| Crystal | Space group | Case | Theory | Volume per atom [Å³/atom] |
|---|---|---|---|---|
| VTiC2 | P-6m2 | - | MACE-MPA-0 (machine-learned potential) | 9.5 |
| ordered GaP0.4As0.6 | Imm2 | -2% uniaxial deformation along [010] | DFT (PBEsol) | 21.3 |